We ran PBE on NiTi (No. 123) and found that its electronic DOS in a window of about ±0.2 eV centered on the Fermi energy is 1.381 states/eV per atom and its mean Fermi speed is 3.366 10⁵ m/s.

When Ti2CN (No. 166) (+0.75% (0001) biaxial strain) is calculated with LDA, the electronic DOS in a window of about ±0.2 eV centered on the Fermi energy is 0.317 states/eV per atom, the mean Fermi speed is 6.129 10⁵ m/s, the E(ε) − E(0) is 2.028 meV/atom and the mean in-plane stress σ∥ (positive = tensile) is 4.768 GPa.

When Li2CdSiSe4 (I-4) is calculated with MACE-MPA-0 (machine-learned potential), the bulk modulus B0 is 32 GPa.

When ferroelectric orthorhombic HfO2 is calculated with LAK (remark: doubtful: it includes the strain energy of another functional's geometry), the ΔHf is -3.90 eV/atom. When HfO2 (phase not stated) is measured, the formation enthalpy is -1118 kJ/mol (298 K).

When AlNi2W (No. 225) (constrained to the TiNi2Al lattice) is calculated with PBE, the lowest q = 0 optical phonon frequency ν_opt (minus sign if imaginary) is 149.2 1/cm.

When InAl2As3 (C222) (-0.8% uniaxial strain along [010]) is calculated with MACE-MPA-0+D3(BJ) (machine-learned potential), the E(ε) − E(0) is 0.203 meV/atom and the σ_uniaxial (tensile > 0) is -0.328 GPa.

We ran PBE on ordered Ge0.75Si0.25O2 (No. 5) (+0.8% (010) biaxial strain) (remark: without LO-TO splitting) and found that its maximum zone-center phonon frequency (no LO-TO splitting) is 1029 1/cm.

We ran PBE on BaSrGa4 (Pmmm) (on the lattice of BaCaGa4) and found that its average nearest-neighbor distance is 2.832 Å and its Sr-site bond length averaged over the 12 nearest neighbours is 3.486 Å.

When K2Sb2ZrS6 (No. 147) is calculated with PBEsol, the C33 is 47.76 GPa and the C44 is 11.81 GPa.

When TaSrTe3 (No. 194) is calculated with PET-OMat-S (machine-learned potential) (remark: without LO-TO splitting), the maximum zone-center phonon frequency (no LO-TO splitting) is 166 1/cm.

We ran PET-OMAD-S (machine-learned potential) on NbTaGe (No. 156) and found that its lowest q = 0 optical phonon frequency ν_opt (minus sign if imaginary) is 124.1 1/cm.

When NbO (Pm-3m) (+2% biaxial strain in the (001) plane) is calculated with LDA, the electronic DOS in a window of about ±0.2 eV centered on the Fermi energy is 0.401 states/eV per atom.

We ran PET-OMat-S (machine-learned potential) on HfMnSi2 (Pmn21) (remark: without LO-TO splitting) and found that its maximum zone-center phonon frequency (no LO-TO splitting) is 426 1/cm.

When Ti2Pb2P3Cl3 (No. 187) is calculated with r2SCAN, the theoretical band-gap energy is 0.00 eV.

When AlGa5Sb6 (No. 6) is calculated with PBEsol, the ΔHf is -0.12 eV/atom.

When Si2P2O (No. 36) is calculated with PBE, the bulk modulus B0 is 38 GPa.

We ran LDA (VWN) on HfWS2Se2 (No. 187) (constrained to the WMoS2Se2 lattice) and found that its electronic DOS in a window of about ±0.2 eV centered on the Fermi energy is 0.360 states/eV per atom.

We ran PBEsol on ordered Ga0.75Al0.25N (No. 215) and found that its atomic volume is 11.1 Å^3/atom.

We ran MACE-MPA-0 (machine-learned potential) on Hf5SnN8 (No. 166) (remark: without LO-TO splitting) and found that its maximum zone-center phonon frequency (no LO-TO splitting) is 683 1/cm.

When PrBi2O4I (P4/mmm) is calculated with MACE-MPA-0 (machine-learned potential), the ΔHf is -2.04 eV/atom.

When a two-dimensional (2D) nanosheet of WNbS4 (biaxial strain ε∥ = +3%) is calculated with PET-OMat-S (machine-learned potential) (remark: without LO-TO splitting), the maximum zone-center phonon frequency (no LO-TO splitting) is 386 1/cm.

When Sc3AlO6 (No. 146) (uniaxially strained by +1.5% along [0001]) is calculated with PBE, the mean transverse strain ε_trans is -0.330 %.

We ran PBEsol on PdCo3Si4 (No. 146) and found that its atomic volume is 11.4 Å^3/atom.

We ran PBEsol on GeSi2C2 (No. 160) (+1.6% (0001) biaxial strain) and found that its a-axis lattice constant is 3.258 Å, its lattice parameter c is 41.37 Å, its crystal density is 4.005 g/cm^3, its average nearest-neighbor distance is 1.968 Å, its shortest center-to-vertex distance in the Si coordination polyhedron is 1.878 Å and its largest Si–ligand distance in the first coordination shell is 2.357 Å.

When a sheet of SnSb2Te4 (+3% biaxial strain in its plane) is calculated with LDA, the IP is 5.13 eV.

We ran PBE on InNbCSn (No. 156) (at 0.5 gigapascals) and found that its a-axis lattice constant is 3.438 Å, its lattice parameter c is 8.024 Å, its crystal density is 6.843 g/cm^3, its average nearest-neighbor distance is 2.219 Å and its mean radius of the first coordination shell around the niobium site is 1.899 Å.

We ran MACE-MPA-0 (machine-learned potential) on TaRh2CuAl8 (Cmmm) and found that its bulk modulus B0 is 116 GPa.

We ran PBE on ordered Mg0.5Zn0.5O (No. 160) (uniaxially strained by -1.2% along [11-20]) and found that its mean transverse strain ε_trans is 0.395 %.

When In2ZnO4 (No. 62) (at 3 gigapascals) is calculated with HSE06@PBE, the theoretical smallest valence-to-conduction band gap at the same k-point is 2.189 eV.

We ran PBEsol on CdCaLi4Si2 (No. 166) and found that its lowest q = 0 optical phonon frequency ν_opt (minus sign if imaginary) is 29.16 1/cm.

We ran r2SCAN on NbRb3O8 (No. 121) (constrained to the K3NbO8 lattice) and found that its me* is 2.19 m_0.

We ran SevenNet-0 (machine-learned potential) on Co12Ta2P7 (No. 174) and found that its G_VRH is 47.08 GPa, its Hill Young's modulus EH is 131.7 GPa, its C11 is 271.5 GPa, its C12 is 177.2 GPa, its C13 is 195.6 GPa and its C33 is 261.4 GPa.